First-principles data

## rhombohedral MoSc2S (R-3m)
HSE06 results
min. optical phonon freq. at Γ (imag. as negative): 127.2 1/cm

## FeNi3Si2 (P-6m2)
MACE-MPA-0 (machine-learned potential) results
min. optical phonon freq. at Γ (imag. as negative): -44.38 1/cm

## tetragonal BiBa2I (P4/mmm)
r²SCAN results
min. optical phonon freq. at Γ (imag. as negative): 33.16 1/cm

## rhombohedral NiMoV3Ti3 (R-3)
PBEsol results
min. optical phonon freq. at Γ (imag. as negative): 108.0 1/cm

## monoclinic Zn4CuPd (C2/m)
PBEsol results
min. optical phonon freq. at Γ (imag. as negative): 97.21 1/cm

## hexagonal Bi2Zn (P6/mmm)
SevenNet-0 (machine-learned potential) results
remark: doubtful: it relaxed to a cell whose proportions differ from the given one's by over 8%
min. optical phonon freq. at Γ (imag. as negative): -40.77 1/cm

## monoclinic CrBiI6 (C2)
rVV10 results
min. optical phonon freq. at Γ (imag. as negative): 27.70 1/cm

## tetragonal Pb4Pt4PdNi3 (I4mm)
PET-OMat-S (machine-learned potential) results
min. optical phonon freq. at Γ (imag. as negative): 38.16 1/cm

## tetragonal In5CoGd (P4/mmm)
PBEsol results
min. optical phonon freq. at Γ (imag. as negative): 70.28 1/cm

## Hg2Zn3Se5 (R3m)
Stillinger-Weber (force field) results
min. optical phonon freq. at Γ (imag. as negative): 31.74 1/cm

## trigonal Al2Au2CaSr (P-3m1)
PET-OMat-S (machine-learned potential) results
min. optical phonon freq. at Γ (imag. as negative): 51.65 1/cm

## rhombohedral HfSeI2 (R3m)
LDA results
remark: doubtful: it relaxed to a cell whose proportions differ from the given one's by over 8%
min. optical phonon freq. at Γ (imag. as negative): 88.00 1/cm